Computed values

[DD-PBE0 on HSE06 geometries] alpha-Al2O3 (R-3c), Mg on Al's site next to N on O's site, charge +1, spin 1/2, about C1 symmetry, nucleus: Al with 6 O at 1.83 to 1.98 Å, 2.84 Å from the atom with the most spin: ²⁷Al nuclear quadrupole coupling constant (NQCC) = 4.98 MHz, net spin within the atom's Voronoi cell = 0.008 electrons
[HSE] 2H-AlN, Sn-for-Al substitution, charge 0, spin 1/2, about Cs symmetry, nucleus: Al with 4 N at 1.88 to 1.91 Å, 3.0 Å from the atom with the most spin, mean of 2 alike (remark: this charge is never the stable one): ²⁷Al nuclear quadrupole coupling constant (NQCC) = -2.25 MHz, η_EFG = 0.60, net spin within the atom's Voronoi cell = 0.026 electrons, local s-channel spin population (PAW-sphere projection) = -0.001 electrons, d contribution to the site's PAW-sphere spin magnetisation = 0.002 electrons